Simulation summary

optB88-vdW predicts that BaMgBiI (P-3m1, no. 164) has a density of 5.13 g/cm³ and an energy above competing phases of 43 meV/atom. r²SCAN+U+rVV10 predicts that Mn3H4As2O8 (P-3, no. 147) has a density of 3.63 g/cm³ and an energy above competing phases of -2 meV/atom. r2SCAN meta-GGA gives AlHfTe (P4/nmm, no. 129) a density of 8.42 g/cm³, an energy above competing phases of 210 meV/atom, a cohesive energy of 4.62 eV/atom and a states at Fermi level of 0.45 per eV per atom. r2SCAN meta-GGA predicts that TaFeIr2Al2 (P-3m1) has a density of 13.22 g/cm³, an energy above competing phases of 74 meV/atom, a cohesive energy of 6.35 eV/atom and a states at Fermi level of 0.39 per eV per atom. r²SCAN+U+rVV10 predicts that CrOCl (Pmmn) has a density of 3.62 g/cm³ and an energy above competing phases of 24 meV/atom. In experiments on it, the density is 3.5 g/cm³. r2SCAN meta-GGA predicts that ScNiAs (P63/mmc, no. 194) has a density of 6.25 g/cm³, an energy above competing phases of 33 meV/atom, a cohesive energy of 4.90 eV/atom and a states at Fermi level of 0.30 per eV per atom. r2SCAN meta-GGA predicts that Zr2Tl (P63/mmc) has a density of 9.49 g/cm³, an energy above competing phases of 22 meV/atom, a cohesive energy of 4.64 eV/atom and a states at Fermi level of 1.07 per eV per atom. r2SCAN meta-GGA gives Sc2Th2CN3 (R-3m, no. 166) a density of 8.43 g/cm³, an energy above competing phases of 178 meV/atom, a cohesive energy of 6.70 eV/atom and a states at Fermi level of 0.23 per eV per atom.